Computed values

Q: What does r2SCAN give for TlK [P6_3/mmc, no. 194]?
A: The E_f is -0.15 eV atom⁻¹.
In experiments on TlK (Cmce), the formation enthalpy is -13.5 kcal/mol (298 K).

Q: What does PBE give for AuSrBaAs [F-43m, no. 216]?
A: The E_f is -0.96 eV atom⁻¹.

Q: What does r2SCAN give for GaNbRh2 [Fm-3m, no. 225]?
A: The E_f is -0.56 eV atom⁻¹.

Q: What does r2SCAN give for Gd2GeMoO8 [I-4]?
A: The E_f is -2.86 eV atom⁻¹.